DFT results

Within TASK, orthorhombic Co₄Al₃Ge [Pmmm, #47] is found to have a net magnetic moment of 0.2 μB/atom.
trigonal NbW₂MoS₈ [P3m1, #156] (+1.2% [11̄00] uniaxial strain) was studied in rVV10, where its volume equals 19 Å³/atom.
trigonal InAl₅As₃P₃ [P3m1, #156] was studied in SOGGA11-X, where its calculated band gap equals 3.2 eV.
tetragonal AgCuCdSiTe₄ [I4̄, #82] (+1.6% biaxial strain parallel to (001)) was studied in DFT (LDA), where its energy relative to the unstrained cell equals 2.455 meV/atom and its mean in-plane stress, positive in tension equals 0.878 GPa.